crystal  space group  theory  elastic constant C33 [GPa]  elastic constant C44 [GPa]
trigonal ordered CuIn0.5Ga0.5O2  P-3m1  DFT-PBEsol  413.6  22.59